Computed values

Q: What does DFT (r2SCAN) give for Ga2AlSb3 (P63mc)?
A: The lowest optical phonon at the zone centre (negative if imaginary) is 29.72 cm⁻¹, the mean lattice thermal conductivity at 300 K is 33.84 W/(m K), the lattice thermal conductivity across the c axis at 300 K is 37.33 W/(m K), the lattice thermal conductivity along the c axis at 300 K is 26.86 W/(m K) and the mean lattice thermal conductivity at 300 K with a single isotope of each element is 34.51 W/(m K).

Task: estimate the optB86b-vdW result for Sn2SSeTe2 (P3m1) ((0001) in-plane biaxial strain of +1%).
Answer: density of states within about 0.2 eV of the Fermi level 0.363 states/eV per atom